B3LYP-D4/C-PCM run on the second transition state in the aqueous cleavage of the Ge-F bond of [GeF5-F]²⁻ by acid hydrolysis with H3O⁺, 3 further explicit waters, etchant at 1 mol/L, dissociative path; at this point: Ge-O forms finished: Ge–F distance to the leaving group = 5.181 Å, magnitude of the unstable-mode frequency = 76 cm-1, bond-forming Ge–O distance = 3.311 Å, ∠(forming bond, bond to LG) = 55 deg
LDA on PBEsol geometries run on Ti (No. 194), randomly distributed N interstitials, N_defects/N_sites = 3.1/100 finished: DOS at EF = 0.89 states/(eV atom)
r2SCAN run on AlN, complex formed by an Al vacancy and a H interstitial (V(Al)–H(i)), ground-state configuration in each charge state (remark: not checked against measurements) finished: relaxation volume at charge -1, Fermi level at the top of the valence band = 2.9 Å3, defect relaxation volume in charge state -1 at EF = E_CBM = -3.8 Å3, strain derivative of the defect formation energy, dE_f/dε, for biaxial tension in the (001) plane, q = -1, EF at the VBM = -201 meV/%, rate of change of the formation energy with uniaxial-stress tensile strain along [100], q = -1, Fermi energy at the valence band edge, lowest value over orientations = -83 meV/%, maximum strain derivative of the defect formation energy over orientations, uniaxial tension along [100], charge state -1, Fermi level at the VBM = -66 meV/%
r2SCAN + Landauer transport run on carbon as an impurity at the asymmetrical 70° (10 -6 -4 1)//(8 -6 -2 -9) boundary in h.c.p. ruthenium, most stable arrangement found, 7.94 solute atoms per nm² (remark: this method missed its lab check on pure metals' clean boundaries; the solute changed the boundary's structure) finished: RA_doped − RA_clean = 0.111 fΩ m², RA = 0.870 fΩ m², R̄ (incident from (10 -6 -4 1) grain) = 55.2 %, R̄ (incident from (8 -6 -2 -9) grain) = 60.5 %, ballistic Landauer conductance per unit area = 0.6650 ×10¹⁵ S/m²
r2SCAN+rVV10 run on bare C54-TiSi2(001), surface Si atom (bonded to 3 Si and 4 Ti, and to Si of the adsorbate; level with the adsorbate-free surface's top heavy atom) beside reacted SiCl4 (split into Cl3Si (on Si and Ti) and Cl (on Ti)), coverage 0.64 per nm² (remark: the thin slab distorts; the surface is metastable, as it has a lower form; other products may be lower) finished: shortest Si–Si bond = 2.53 Å, largest bonded Si–Si distance = 2.58 Å, shortest Si–Ti bond length = 2.59 Å, longest Si–Ti bond length = 3.01 Å, d(Si_surf–Si_ads) = 2.29 Å
B3LYP-D4/C-PCM run on the fourth transition state in the aqueous cleavage of the Si-N bond of Si(NHSiH3)2(NH2)-NHSiH3 (a cluster model of silicon nitride) by HF2⁻, 3 further explicit waters, etchant at 1 mol/L, associative path; at this point: Si-N breaks finished: Si–N distance to the leaving group = 2.511 Å, magnitude of the unstable-mode frequency = 121 cm-1
ωB97M-V//ωB97X-D3(BJ) run on gaseous GaCl2(dmae), name: dichloro(2-dimethylaminoethoxo)gallium finished: Ga(4s) character of the attached electron's orbital in the anion's rearranged structure = 34 %, Ga(4p) character of the attached electron's orbital in the anion's rearranged structure = 26 %, Cl(3p) character of the attached electron's orbital in the anion's rearranged structure = 23 %, O(2p) character of the attached electron's orbital in the anion's rearranged structure = 6 %, excess-electron MO character beyond the occupied free-atom AO shells in the rearranged anion = 6 %, rms radius of the added electron's orbital after rearrangement of the anion = 2.0 Å
HSE06 on r2SCAN geometries run on non-crystalline InGaZnO4, Zn atom (bonded to 4 O; 2.91 Å from the defect) at an O vacancy (charge +2; the missing O was bonded to 2 Ga and 1 Zn; nearest metals Zn at 1.8 Å, Ga at 2.2 Å, Ga at 2.3 Å, Zn at 2.9 Å and Zn at 3.4 Å) (remark: such values missed their lab check; a learned potential made the glass) finished: ⁶⁷Zn quadrupolar coupling constant C_Q = -21.1 MHz
ωB97X-D3(BJ) run on gaseous Ta(NtBu)(OH)3⁺, doublet, cation of: (tert-butylimido)trihydroxotantalum finished: stockholder (Hirshfeld) charge on Ta = 1.01 e, Hirshfeld charge on the NtBu ligand = 0.15 e, lowest charge on any coordinated OH group from Hirshfeld population analysis = -0.07 e, max. Hirshfeld charge per OH ligand = -0.05 e, Hirshfeld ρs(Ta) = 0.08, spin population on the N-t-Bu fragment from Hirshfeld analysis = 0.85
optB88-vdW//rev-vdW-DF2 run on the reaction 4 TaSi2(s) + Ta((CH3)3CN)(N(CH3)2)3(g) → Si3N4(s) + 5 SiC(s) + 5 TaC(s) + 27/2 H2(g) (remark: this method missed its lab check, putting depositions too far uphill) finished: electronic energy of reaction = -8.12 eV, Gibbs reaction energy at 200 °C, all gases at 1 bar each = -17.37 eV, Gibbs reaction energy at 300 °C, all gases at 1 bar each = -18.67 eV, Gibbs reaction energy at 400 °C, all gases at 1 bar each = -20.01 eV
rev-vdW-DF2 run on reaction Ni(CH2CHCH2)(Cp)* → Ni(CH2CHCH)(Cp)* + H* on Al/Ni-terminated NiAl(110) finished: d(C–H) at the transition state for the bond being cleaved = 1.67 Å, absolute value of the transition-state imaginary frequency, frozen slab = 593 cm-1, Bader charge on the adsorbate in the transition state (net) = -0.23 e, ΔZPE‡ (forward) = -0.20 eV
optB88-vdW//rev-vdW-DF2 run on surface step ScCl3* + AlH2* → AlH2Cl* + ScCl2* on the Al/Sc-terminated (111) face of Al3Sc (remark: this method puts whole depositions too far uphill) finished: reaction energy with each species adsorbed separately = 1.01 eV
ωB97X-D3(BJ) run on gaseous InFI2⁻, doublet, anion of: fluorodiiodoindium finished: r(In-F) = 2.015 Å, distance from the indium centre to a ligand iodine atom = 2.754 Å, F–In–I interatomic angle = 106 deg, iodine–indium–iodine angle = 110 deg
LDA run on gadolinium-doped HfO2 in the polar Pca2_1 phase, Gd on 6.25% of cation sites with compensating V_O on 1.56% of O sites, (111) film, 0% biaxial strain, Hf30Gd2O63 SQS cell, single domain, axis 1 = long axis, axis 3 ∥ P (fluorite reference) (remark: not checked against measurements) finished: elastic stiffness C11 = 403 GPa, elastic stiffness C22 = 396 GPa, elastic stiffness C33 = 387 GPa, elastic stiffness C23 = 135 GPa, elastic stiffness C13 = 132 GPa, elastic stiffness C12 = 165 GPa
rev-vdW-DF2 run on an adlayer of atomic Cl on Al-terminated Al3Ti(110), 1.4 nm² cell (remark: not checked against measurements; the surface itself rearranges; at best metastable in rev-vdW-DF2; lies above a mixture of thinner and denser layers in rev-vdW-DF2) finished: adsorbate formation energy averaged over the layer, 7.1 nm⁻², with the chemical potential set by Cl2(g) = -2.22 eV
r2SCAN run on InAs (F-43m) with S on 3.7% of the As sites (6.6×10²⁰ cm⁻³), periodic array of neutral dopants, at the undoped r2SCAN+rVV10 lattice, no spin-orbit coupling (remark: the same calculation in HSE06 missed its lab check) finished: theoretical carrier-induced bandgap shift at matched electron density (undoped host, uniform neutralising background) = -0.009 eV